Calculated properties

| compound | space group | functional | result |
|---|---|---|---|
| CsBiF6 | #166 | PBE | density 4.35 g/cm³; energy above competing phases -225 meV/atom; cohesive energy 3.51 eV/atom |
| K2BiFeO6 | #225 | r2SCAN | density 5.74 g/cm³; cohesive energy 3.78 eV/atom; states at Fermi level 0.329 per eV per atom |